Calculated properties

Crystal  Symmetry  Case  Functional  Result
HfWAg  P4/nmm  -  PET-OMAD-S (machine-learned potential)  shear modulus (Hill average) 65.63 GPa; Young's modulus (Hill average) 173.6 GPa; elastic constant C11 244.6 GPa; elastic constant C12 137.4 GPa; elastic constant C13 136.1 GPa; elastic constant C33 180.5 GPa
K2Cu2STe  Amm2  -  PET-OMAD-S (machine-learned potential)  shear modulus (Hill average) 6.43 GPa; Young's modulus (Hill average) 17.11 GPa; Poisson's ratio (Hill average) 0.331; longitudinal speed of sound in a polycrystal 2.773 km/s; transverse speed of sound in a polycrystal 1.394 km/s; elastic Debye temperature 148.9 K
ZrNb₂N  P4/nmm  -  PET-OMat-S (machine-learned potential)  shear modulus (Hill average) 51.07 GPa; Young's modulus (Hill average) 140.2 GPa; elastic constant C11 271.8 GPa; elastic constant C12 130.3 GPa; elastic constant C13 139.5 GPa; elastic constant C33 293.7 GPa
CoNi8  I4/mmm  -  SevenNet-0 (machine-learned potential)  shear modulus (Hill average) 80.84 GPa; Young's modulus (Hill average) 216.4 GPa; elastic constant C11 353.6 GPa; elastic constant C12 123.9 GPa; elastic constant C13 191.5 GPa; elastic constant C33 288.9 GPa
ScB₆As₇  R3  on the lattice of AlB6As7  GFN1-xTB (tight binding)  shear modulus (Hill average) 64.37 GPa; Young's modulus (Hill average) 163.1 GPa; elastic constant C11 195.9 GPa; elastic constant C12 60.49 GPa; elastic constant C13 79.08 GPa
BaAlInPo₄  P4₂22  -  PET-MAD-S 1.6 (machine-learned potential)  shear modulus (Hill average) 12.01 GPa; Young's modulus (Hill average) 30.39 GPa; highest zone-centre vibration of the computed cell 324.1 cm⁻¹; energy relative to the I222 order 2.074 meV/atom; Poisson's ratio (Hill average) 0.265; longitudinal speed of sound in a polycrystal 2.372 km/s
CaPdPO₆  P312  -  hybrid DFT (HSE06)  shear modulus (Hill average) 65.74 GPa; Young's modulus (Hill average) 169.2 GPa; elastic constant C11 311.8 GPa; elastic constant C12 135.3 GPa; elastic constant C13 66.24 GPa; elastic constant C33 146.9 GPa
Gd₃Co₂Zn  P4/mmm  -  PET-OMat-S (machine-learned potential)  shear modulus (Hill average) 29.70 GPa; Young's modulus (Hill average) 76.12 GPa; elastic constant C11 104.6 GPa; elastic constant C12 29.54 GPa; elastic constant C13 40.18 GPa; elastic constant C33 93.48 GPa
Pd7Cu  I4/mmm  -  GFN1-xTB (tight binding)  shear modulus (Hill average) 21.85 GPa; Young's modulus (Hill average) 62.28 GPa; elastic constant C11 154.3 GPa; elastic constant C12 132.0 GPa; elastic constant C13 130.8 GPa; elastic constant C33 156.9 GPa
Ta₂Cr  I4/mmm  -  MACE-MPA-0 (machine-learned potential)  shear modulus (Hill average) 86.67 GPa; Young's modulus (Hill average) 232.6 GPa; elastic constant C11 407.4 GPa; elastic constant C12 178.8 GPa; elastic constant C13 165.8 GPa; elastic constant C33 370.7 GPa
Pd3Cu3Sn2  Pmmm  on the lattice of Ni3Cu3Sn2  PET-OMat-S (machine-learned potential)  shear modulus (Hill average) 57.96 GPa; Young's modulus (Hill average) 161.6 GPa; Poisson's ratio (Hill average) 0.394; longitudinal speed of sound in a polycrystal 5.383 km/s; transverse speed of sound in a polycrystal 2.251 km/s; elastic Debye temperature 317.9 K
TaVO₄  Pmc2₁  -  DFT (r2SCAN)  shear modulus (Hill average) 52.49 GPa; Young's modulus (Hill average) 134.6 GPa; largest spin moment on one atom 1.608 μB; Poisson's ratio (Hill average) 0.282; longitudinal speed of sound in a polycrystal 5.078 km/s; transverse speed of sound in a polycrystal 2.797 km/s
Ni₂CuIn₄  R3̄m  on the lattice of Ni2CuSn4  MACE-MPA-0 (machine-learned potential)  shear modulus (Hill average) 24.02 GPa; Young's modulus (Hill average) 64.83 GPa; elastic constant C11 97.33 GPa; elastic constant C12 61.77 GPa; elastic constant C13 55.51 GPa; elastic constant C33 106.3 GPa
Sb4SSeTe4  Cm  -  PET-MAD-S 1.6+D3(BJ) (machine-learned potential)  shear modulus (Hill average) 18.79 GPa; Young's modulus (Hill average) 47.42 GPa; Poisson's ratio (Hill average) 0.262
antifluorite Li2S  Fm-3m  -  DFT-PBEsol  shear modulus (Hill average) 33.66 GPa; Young's modulus (Hill average) 79.76 GPa; elastic constant C11 85.95 GPa; elastic constant C12 20.29 GPa; elastic constant C44 34.22 GPa
TiPtPb  F4̄3m  on the lattice of HfPtPb  DFT (r2SCAN)  shear modulus (Hill average) 40.73 GPa; Young's modulus (Hill average) 107.5 GPa; elastic constant C11 146.7 GPa; elastic constant C12 75.14 GPa; elastic constant C44 44.42 GPa; Poisson's ratio (Hill average) 0.319